Compound	Space group	System	Functional	Remark	Formation energy for E<sub>F</sub> in the middle of the band gap [eV]
BaLaAgSe2S	Cmcm	Se vacancy, in the growth that favours it most	r2SCAN+rVV10 with HSE06 band edges	further charges may be stable	2.52